Simulation summary

monoclinic FeRuO4 (P21/c); r²SCAN; density: 5.91 g/cm³; energy above competing phases: -6 meV/atom; cohesive energy: 5.05 eV/atom
rhombohedral Lu3Re7B2 (R-3m); r²SCAN; density: 16.24 g/cm³; energy above competing phases: 120 meV/atom; cohesive energy: 6.79 eV/atom; states at Fermi level: 0.53 per eV per atom
monoclinic NaTl2BiF6 (C2/m); r²SCAN+rVV10; density: 7.19 g/cm³; energy above competing phases: 36 meV/atom; cohesive energy: 3.77 eV/atom
orthorhombic strontium digermanide (SrGe2) (Cmmm); r²SCAN; density: 5.05 g/cm³; energy above competing phases: 84 meV/atom; cohesive energy: 3.67 eV/atom; states at Fermi level: 0.37 per eV per atom
orthorhombic K2VBr4 (Cmmm); r²SCAN+U; density: 2.89 g/cm³; energy above competing phases: 34 meV/atom
orthorhombic KNiF4 (Cmcm); r²SCAN+U; density: 3.42 g/cm³; energy above competing phases: 58 meV/atom
orthorhombic MgNiAl2 (Cmcm); GGA-PBE; density: 3.57 g/cm³; cohesive energy: 3.65 eV/atom; states at Fermi level: 0.35 per eV per atom
tetragonal K2NiBrCl4 (P4/mmm); r²SCAN+U+rVV10; density: 2.66 g/cm³; energy above competing phases: 154 meV/atom